Computed values

crystal  symmetry  case  functional  result
Er3Fe5O12  Ia-3d  -  DFT-r2SCAN  formation energy from the elements -2.57 eV/atom
ScCuGe  P-62m  (10-11) surface  DFT-r2SCAN  specific surface energy 1.66 J/m2